Computed values

crystal	system	theory	remark	result
near-interface O vacancy in GeO2/Ge(110)	interface 1, depth 0.3 Å into a-GeO2, 2 germanium neighbors	HSE06	one site in one model; a charge may be bound only by the small cell	total spin magnetization in charge state -2 0.00 μ_B; shortest distance between Ge atoms on opposite sides of the vacancy, charge state -2 2.50 Å
In vacancy near the interface of pseudomorphic In0.5Ga0.5As on InP(001)	8.1 Å inside the In0.5Ga0.5As layer from interface no. 1, 4-fold As coordination	HSE06	one site in one model; the defect moves or rebonds away from this site	total spin magnetization in charge state +2 1 μ_B; shortest distance between As atoms on opposite sides of the vacancy, charge state +2 2.48 Å; highest Hirshfeld atomic spin density, on In, q = +2 0.34 μ_B
single N atom on free-standing monolayer 1H-WS2 with two S vacancies, one per face, as close together as possible	at its landing spot on the sheet	RPBE-D3(0) on r2SCAN+rVV10 geometries	-	M_tot (spin) 1 μ_B
one NO molecule on free-standing monolayer h-BN with a ten-atom hole (two fused rings) whose 8 rim atoms each carry one H	the relaxed defect's two sides differ, and one is called the upper, in its physisorption well on the way out below	RPBE-D3(0) on r2SCAN+rVV10 geometries	-	M_tot (spin) 1 μ_B
V_N near the Si3N4/GaN(1-100) interface	interface 2, depth 5.2 Å into a-Si3N4, 3 silicon neighbors	HSE06	one site in one model	total spin magnetization in charge state +1 0.00 μ_B; shortest distance between Si atoms on opposite sides of the vacancy, charge state +1 2.62 Å
In_Hf point defect close to the interface of amorphous HfO2 on amorphous In2O3	interface 1, depth 2.2 Å into a-HfO2, 6 oxygen neighbors	HSE06	one site in one model	total spin magnetization in charge state 0 1 μ_B; minimum bond length at the In atom (In–O bond), charge state 0 2.097 Å; IAO charge on the indium atom (q = 0) 1.18 e; highest Hirshfeld atomic spin density, on O, q = 0 0.58 μ_B
a regular As-As bond with added F near the interface of Al2O3 on As-terminated GaAs(001)	1.0 Å into the GaAs from interface 1, the upper As-terminated (001) face of GaAs against Al2O3	HSE06	one site in one model	total spin magnetization in charge state +1 0.00 μ_B; minimum bond length at the F atom (F–Al bond), charge state +1 1.875 Å; IAO charge on the fluorine atom (q = +1) -0.47 e
interstitial H near the interface of SiO2 on relaxed Si0.25Ge0.75(001)	on the a-SiO2 side, 2.8 Å from interface 2, bonds: 1 Ge at charge +1, 1 H at charge -1	HSE06	one site in one model; the defect moves or rebonds away from this site	total spin magnetization in charge state -1 0.00 μ_B; distance from the H atom to its nearest bonded neighbour, H, charge state -1 0.746 Å; IAO charge on the hydrogen atom (q = -1) -0.02 e
one CO molecule on free-standing monolayer 1H-MoS2 with a hole of one ring (three Mo and three S columns)	chemisorbed	HSE06-D3(BJ) on r2SCAN+rVV10 geometries	one such state, which may not be the lowest	M_tot (spin) 0.00 μ_B; max. antiparallel local moment (PAW sphere, absolute value) 0.88 μ_B; m_max in the PAW sphere 1.12 μ_B; calculated HOMO–LUMO gap at the Γ point in a periodic sheet of 72 atoms 0.73 eV
B_Si + H near the HfO2/Si(001) interface	0.0 Å inside the amorphous HfO2 layer from interface 1, the top (001) Si face	HSE06	one site in one model; the passivant doesn't stay bonded at the defect	total spin magnetization in charge state 0 0.00 μ_B
N vacancy near the interface of pseudomorphic Al0.5Ga0.5N on GaN(0001)	4.1 Å inside the Al0.5Ga0.5N layer from interface 2, the (000-1) N-polar face of GaN meeting Al0.5Ga0.5N, Al_2Ga_2 site	HSE06	one site in one model	total spin magnetization in charge state 0 1 μ_B; shortest Al-Ga internuclear distance across the vacancy with the defect in charge state 0 2.96 Å; highest Hirshfeld atomic spin density, on Ga, q = 0 0.25 μ_B
V_SiH_3 complex near the SiO2/Si(001) interface (model 2)	2.7 angstroms inside the silicon from interface 1	HSE06	one site in one model	total spin magnetization in charge state -1 0.00 μ_B
H interstitial defect near the SiO2–GaN(1-100) interface	on the a-SiO2 side, 3.5 Å from interface 2, bonds: 1 O at charge +1, 1 Si at charge -1	HSE06	one site in one model	total spin magnetization in charge state 0 1 μ_B; IAO charge on the hydrogen atom (q = 0) 0.02 e; highest Hirshfeld atomic spin density, on H, q = 0 0.80 μ_B
N_O point defect close to the interface of amorphous HfO2 on amorphous InGa3Zn2O8	z = 1.5 Å into a-InGa3Zn2O8 (z = 0 at interface 1), bonding neighbors: 2 Ga, 1 Hf	HSE06	one site in one model	total spin magnetization in charge state +3 2 μ_B; minimum bond length at the N atom (N–O bond), charge state +3 1.220 Å; IAO charge on the nitrogen atom (q = +3) -0.47 e; highest Hirshfeld atomic spin density, on N, q = +3 0.85 μ_B
silicon vacancy close to the interface between an Al2O3 overlayer and 4H-SiC(0001)	SiC side of interface 2 between C-face 4H-SiC(000-1) and Al2O3, depth 4.0 Å, site with bonds to 4 C	HSE06	one site in one model; the defect moves or rebonds away from this site	total spin magnetization in charge state +1 1 μ_B; shortest distance between C atoms on opposite sides of the vacancy, charge state +1 1.57 Å; highest Hirshfeld atomic spin density, on C, q = +1 0.47 μ_B
Zn_Hf point defect close to the interface of amorphous HfO2 on amorphous InGaZn4O7	interface 2, depth 1.9 Å into a-HfO2, 8 oxygen neighbors	HSE06	one site in one model	total spin magnetization in charge state -2 0.00 μ_B; minimum bond length at the Zn atom (Zn–O bond), charge state -2 1.824 Å; IAO charge on the zinc atom (q = -2) 1.51 e
V_O–2H complex near the Al2O3/cation-terminated In0.5Ga0.5As(001) interface	0.1 Å below interface 1 on the In0.5Ga0.5As side, top Al2O3/cation-terminated In0.5Ga0.5As(001) interface	HSE06	one site in one model; the passivant doesn't stay bonded at the defect	total spin magnetization in charge state +3 1 μ_B; highest Hirshfeld atomic spin density, on Ga, q = +3 0.18 μ_B
C on Si's site with added H near the interface of SiO2 on the polar faces of 4H-SiC	1.4 Å into the 4H-SiC from interface 2, the C face, (000-1), of 4H-SiC against SiO2	HSE06	one site in one model	total spin magnetization in charge state -1 0.00 μ_B
interstitial H at the interface between SiO2 and Si0.5Ge0.5(001) strained to the Si lattice	on the a-SiO2 side, 1.1 Å from interface 2, bonds: 1 O at charge +1, 1 Si at charge -1	HSE06	one site in one model	total spin magnetization in charge state +1 0.00 μ_B; minimum bond length at the H atom (H–O bond), charge state +1 0.998 Å; IAO charge on the hydrogen atom (q = +1) 0.41 e
O_i near a-Al2O3 on β-Ga2O3(-201)	charge-dependent bonding (+2: 2 Al + 1 O, -2: 3 Al), 3.1 Å within a-Al2O3 from interface 1	HSE06	one site in one model; its depth differs with its charge	total spin magnetization in charge state -1 1 μ_B; minimum bond length at the O atom (O–Al bond), charge state -1 1.834 Å; IAO charge on the oxygen atom (q = -1) -0.64 e; highest Hirshfeld atomic spin density, on O, q = -1 0.49 μ_B
Ga vacancy near the interface of SiO2 on the polar faces of Al0.25Ga0.75N	1.2 Å into the Al0.25Ga0.75N from interface 2 (N-face (000-1) Al0.25Ga0.75N against SiO2), site bonded to 4 N	HSE06	one site in one model	total spin magnetization in charge state +1 0.00 μ_B; shortest distance between N atoms on opposite sides of the vacancy, charge state +1 1.23 Å
one F atom on free-standing graphene with a six-atom hole (one ring) whose 6 rim atoms each carry one F	at its landing spot on the sheet	RPBE-D3(0) on r2SCAN+rVV10 geometries	-	M_tot (spin) 0.93 μ_B
one N guest atom on free-standing monolayer 1H-MoS2 in which one S of the top face is swapped for O	permeation TS	HSE06-D3(BJ) on r2SCAN+rVV10 geometries	-	M_tot (spin) 1 μ_B; calculated HOMO–LUMO gap at the Γ point in a periodic sheet of 81 atoms 1.42 eV
one Ar atom on free-standing graphene with a trivacancy	physisorbed	HSE06-D3(BJ) on r2SCAN+rVV10 geometries	-	M_tot (spin) 1 μ_B
interstitial oxygen close to the interface of o-Hf0.5Zr0.5O2(100) with amorphous Al2O3	2.4 Å from interface 1 in a-Al2O3, bonded to 4 Al for q = 0 and to 3 Al for q = -2	HSE06	one site in one model	total spin magnetization in charge state 0 0.00 μ_B; minimum bond length at the O atom (O–Al bond), charge state 0 1.859 Å; IAO charge on the oxygen atom (q = 0) -0.89 e
H-decorated N dangling bond with two Si neighbours near the interface of Si3N4 on the polar surfaces of Al0.25Ga0.75N	5.3 Å into the a-Si3N4 layer from interface 1 with the (0001) metal face of Al0.25Ga0.75N	HSE06	one site in one model	total spin magnetization in charge state 0 0.00 μ_B
H_i close to the Ge(001)–Al2O3 boundary	2.2 Å into the amorphous Al2O3 from interface 2, the lower (001) face of Ge against Al2O3, bonded to 1 O at charge +1, bonded to 1 O at charge -1	HSE06	one site in one model; the H stays a proton, with its electrons on the stack's own atoms	total spin magnetization in charge state 0 1 μ_B; minimum bond length at the H atom (H–O bond), charge state 0 0.978 Å; IAO charge on the hydrogen atom (q = 0) 0.40 e; highest Hirshfeld atomic spin density, on Ge, q = 0 0.32 μ_B
V_O–H complex near the a-La2O3/a-SiO2 interface	within non-crystalline La2O3, 2.4 Å from interface no. 1	HSE06	one site in one model	total spin magnetization in charge state +1 0.00 μ_B; minimum bond length at the H atom (H–La bond), charge state +1 2.576 Å; IAO charge on the hydrogen atom (q = +1) -0.39 e
single Co interstitial in amorphous SiOₓ, x = 1.75	q = +3, ensemble mean over amorphous models, lowest-energy site in each	r2SCAN	the glass is a bond-switching model; charge or spin leaves the guest in some cells	total spin moment of the cell 3 μ_B
one F atom on a free-standing trigonal prismatic (1H) WSe2 monolayer with one top-plane Se atom removed	resting site of an atom coming from above	RPBE-D3(0) on r2SCAN+rVV10 geometries	-	M_tot (spin) 1 μ_B
single H atom on free-standing monolayer 1H-MoS2 with two S vacancies, one per face, as close together as possible	permeation TS	HSE06-D3(BJ) on r2SCAN+rVV10 geometries	-	M_tot (spin) 1 μ_B; max. antiparallel local moment (PAW sphere, absolute value) 0.12 μ_B; m_max in the PAW sphere 0.67 μ_B; calculated HOMO–LUMO gap at the Γ point in a periodic sheet of 79 atoms 1.15 eV
B_Si + H near the Si3N4/Si(001) interface	9.3 angstroms inside the silicon from interface 1	HSE06	one site in one model	total spin magnetization in charge state -1 1 μ_B; highest Hirshfeld atomic spin density, on Si, q = -1 0.27 μ_B